First-principles data

Formula & Symmetry & Method & Result \\
\hline
MgCoO(PO$_{4}$) & P$\bar{1}$ & r²SCAN+U & electric field gradient V$_{zz}$ at Mg -1.83 ×10²¹ V/m²; electric field gradient asymmetry η at the magnesium nucleus 0.74; Mg quadrupolar coupling magnitude 8.79 MHz; max. NQR freq. (Mg) 2.43 MHz; electric field gradient V$_{zz}$ at P -1.13 ×10²¹ V/m²; electric field gradient asymmetry η at the phosphorus nucleus 0.73 \\
YCu$_{2}$In$_{5}$ & Immm & r2SCAN & reflectivity at 450 nm 68 %; reflectivity at 550 nm 72 %; reflectivity at 633 nm 71 %; reflectivity at 650 nm 70 % \\